First-principles data

We ran RPBE on an isolated sheet of α-TiNBr in Pmmn (layer count 2) and found that its electron affinity is 5.36 eV.

We ran PBE on PtSnS(001) surface in P2₁3 (slab thickness = 12.2 Å) and found that its electron affinity is 4.54 eV.

We ran r²SCAN on Mg₂Cd₂HgTeSe₄(100) surface in C2 (slab thickness = 4.8 Å) and found that its electron affinity is 4.26 eV.

We ran PBEsol on the (11-20) surface of CdHgSTe in R3m (4.4 Å film) and found that its electron affinity is 3.88 eV.

We ran PBE+rVV10L on the (10-10) surface of ScInGa2O6 in P-3m1 (8.6 Å film) and found that its electron affinity is 4.50 eV.

When an isolated sheet of HSnPO₃ in Cc (layer count 2) is calculated with rev-vdW-DF2, the electron affinity is 2.52 eV.

We ran r²SCAN on tetragonal LaVO₄(110) surface in I4₁/amd (slab thickness = 7.9 Å) and found that its electron affinity is 4.12 eV.

We ran PBEsol on orthorhombic CsPbBr₃(010) surface in Pnma (slab thickness = 4.5 Å) and found that its electron affinity is 2.59 eV.

We ran PBE0@PBE on an isolated sheet of Pb₃SnI₈ in P2/m (1L nanosheet) (remark: doubtful: the step to a band edge, which was taken from another method's bands, may not hold here) and found that its electron affinity is 3.20 eV.

In experiments on SnS2 (P-3m1), the electron affinity is 4.2 eV. When an isolated sheet of 4H-SnS₂ (layer count 2) is calculated with PBE+D3(BJ), the electron affinity is 5.28 eV.

We ran PBE on Sn₂PbSeTe₂(112̄0) surface in P3m1 (slab thickness = 4.4 Å) and found that its electron affinity is 3.40 eV.

Experiment gives PbSe (Fm-3m) an electron affinity of 4.2 eV. When the (001) surface of rock-salt PbSe in Fm-3m (6.2 Å film) is calculated with PBE, the electron affinity is 3.31 eV.